Simulation summary

r²SCAN+rVV10 on r²SCAN geometries predicts that one impact of a neutral 25 eV Ar atom on α-cristobalite SiO2(101) with 4.9 Si–H per nm² (incident along the normal, on a line that passes 0.66 Å from H 0.8 Å above the top and 1.16 Å from Si 0.5 Å below the top, slab at 0 K) (remark: not checked against measurements; an atom too slow to escape was removed all the same; one trajectory, not a mean) has a residual energy change ΔE (relaxed slab and departed species at rest minus unperturbed slab and free projectile) of 4.49 eV.
r²SCAN+rVV10 on r²SCAN geometries predicts that one impact of a neutral 50 eV Ar atom on Mo(110), with half a layer of O in threefold hollows (2×1) (incident along the normal, aimed at a point 0.1 Å from the highest Mo atom, on a line that passes 1.77 Å from O 1.1 Å above the top and 1.78 Å from O 1.1 Å above the top, slab at 0 K) (remark: not checked against measurements; one trajectory, not a mean) has a residual energy change ΔE (relaxed slab and departed species at rest minus unperturbed slab and free projectile) of 0.90 eV.
PBEsol on r²SCAN geometries predicts that one impact of a neutral 75 eV Ar atom on Ru(0001) without adsorbates (incident along the normal, aimed at a point 0.1 Å from the highest Ru atom, on a line that passes 0.10 Å from Ru at the top and 1.48 Å from Ru 2.0 Å below the top, slab at 0 K) (remark: not checked against measurements; not converged with the k-mesh; one trajectory, not a mean) has a residual energy change ΔE (relaxed slab and departed species at rest minus unperturbed slab and free projectile) of 6.50 eV.
PBEsol on r²SCAN geometries predicts that one impact of a neutral 15 eV Ar atom on GaN(0001) covered with ¾ Cl per top-layer Ga (incident along the normal, aimed at a point 0.1 Å from the highest atom, which is Cl, on a line that passes 0.13 Å from Cl 2.1 Å above the top and 0.40 Å from Ga at the top, slab at 0 K) (remark: not checked against measurements; one trajectory, not a mean; too near zero to tell its sign) has a residual energy change ΔE (relaxed slab and departed species at rest minus unperturbed slab and free projectile) of 0.02 eV.
r²SCAN+rVV10 on r²SCAN geometries gives one impact of a neutral 25 eV F atom on adsorbate-free buckled-dimer Si(100)-p(2×2) surface (incident along the normal, aimed at a point 0.1 Å from the highest Si atom, on a line that passes 0.10 Å from Si at the top and 1.82 Å from Si 1.4 Å below the top, slab at 0 K) (remark: not checked against measurements; the pseudopotentials make the closest collision's repulsion too low; the slab is thin for this impact; an atom too slow to escape was removed all the same; not converged with the k-mesh; one trajectory, not a mean) a residual energy change ΔE (relaxed slab and departed species at rest minus unperturbed slab and free projectile) of 5.50 eV.
r²SCAN+rVV10 on r²SCAN geometries gives one impact of a neutral 35 eV Ar atom on (100)-oriented Si0.5Ge0.5 (2×1 surface reconstruction, termination of 1 Cl/dimer atom) (incident along the normal, aimed at a point 0.1 Å from the highest Si atom, on a line that passes 0.64 Å from Cl 1.9 Å above the top and 0.10 Å from Si at the top, slab at 0 K) (remark: not checked against measurements; the slab is thin for this impact; one trajectory, not a mean) a residual energy change ΔE (relaxed slab and departed species at rest minus unperturbed slab and free projectile) of 5.19 eV.
r²SCAN+rVV10 on r²SCAN geometries gives one impact of a neutral 25 eV Ar atom on bare Al(100) (incident along the normal, on a line that passes 1.06 Å from Al at the top and 1.96 Å from Al at the top, slab at 0 K) (remark: not checked against measurements; one trajectory, not a mean) a residual energy change ΔE (relaxed slab and departed species at rest minus unperturbed slab and free projectile) of 1.09 eV.
RPBE on r²SCAN geometries predicts that one impact of a neutral 25 eV He atom on W(100) without adsorbates (incident along the normal, on a line that passes 1.45 Å from W at the top and 1.35 Å from W 1.5 Å below the top, slab at 0 K) (remark: not checked against measurements; a longer run might end differently; one trajectory, not a mean) has a lasting ΔE: relaxed slab with He and whatever it lost, at rest, minus pristine slab and free He of 6.22 eV.
DFT (r2SCAN) predicts that one impact of a neutral 35 eV Ar atom on restructured a-Si3N4 with NH2 and NH (incident along the normal, aimed at a point 0.1 Å from the highest Si atom, on a line that passes 0.60 Å from H 0.7 Å above the top and 0.66 Å from N at the top, slab at 0 K) (remark: not checked against measurements; a longer run might end differently; one trajectory, not a mean; a learned potential made the glass) has a residual energy change ΔE (relaxed slab and departed species at rest minus unperturbed slab and free projectile) of 4.73 eV.
RPBE on r²SCAN geometries predicts that one impact of a neutral 25 eV Br atom on bare m-HfO2(-111) surface (incident along the normal, on a line that passes 0.80 Å from O 1.2 Å below the top and 1.59 Å from Hf 1.2 Å below the top, slab at 0 K) (remark: not checked against measurements; one trajectory, not a mean) has a lasting ΔE: relaxed slab with Br and whatever it lost, at rest, minus pristine slab and free Br of -0.36 eV.
RPBE on r²SCAN geometries predicts that one impact of a neutral 25 eV Cl atom on bare amorphous InGaZnO4 (incident along the normal, on a line that passes 0.86 Å from O 2.0 Å below the top and 1.02 Å from Zn 2.0 Å below the top, slab at 0 K) (remark: not checked against measurements; one trajectory, not a mean; a learned potential made the glass) has a lasting ΔE: relaxed slab with Cl and whatever it lost, at rest, minus pristine slab and free Cl of 2.54 eV.
r²SCAN+rVV10 on r²SCAN geometries gives one impact of a neutral 50 eV Ar atom on Cu(111) without adsorbates (incident at 30° from the normal, on a line that passes 0.53 Å from Cu at the top and 1.92 Å from Cu at the top, slab at 0 K) (remark: not checked against measurements; one trajectory, not a mean) a residual energy change ΔE (relaxed slab and departed species at rest minus unperturbed slab and free projectile) of 1.92 eV.
PBEsol on r²SCAN geometries predicts that one impact of a neutral 25 eV Ar atom on initially bare TiN(100), after 5.6 exchanges per nm² of N for O (incident along the normal, on a line that passes 1.02 Å from O at the top and 1.35 Å from Ti 0.2 Å below the top, slab at 0 K) (remark: not checked against measurements; one trajectory, not a mean) has a residual energy change ΔE (relaxed slab and departed species at rest minus unperturbed slab and free projectile) of 2.02 eV.